DFT results

The reaction Ru(dmbd)(CO)3 → Ru(dmbd)(CO)2* + CO (Ru(dmbd)(CO)3 = tricarbonyl(2,3-dimethylbutadiene)ruthenium) at a full inhibitor layer of acetic acid (bound by AcOH + OH* → C2H3O2* + H2O; 3.4 per nm²), less one molecule per cell, on amorphous SiO2 surface with an OH density of 4.1 nm⁻² (1.45 nm² cell) was studied in optB88-vdW//r2SCAN+rVV10 (remark: not checked against measurements; one patch of a glass that a learned potential made; the slab has a lower form), where its transition-state energy (relative to the separated reactants) equals 0.72 eV, its activation barrier (from the adsorbed state) equals 1.69 eV, its reaction energy (from the separated reactants to the adsorbed products) equals 0.68 eV and its reaction energy (from the separated reactants to the separated products) equals 0.93 eV.

The reaction RuO3(OH)* + H2 → RuHO2(OH)2* on AlN(0001), with NH2 on three in four of the top Al atoms and NH3 on the rest, carrying the product of N-H* + RuO4 → N-RuO3(OH)* (1.00 nm² cell) was studied in rev-vdW-DF2//r2SCAN+rVV10 (remark: not checked against measurements; the polar slab has an unscreened field; the reference surface relaxed to a lower form; the surface rearranged as it relaxed), where its transition-state energy (relative to the separated reactants) equals 2.02 eV and its largest barrier from a minimum on the path itself equals 2.08 eV.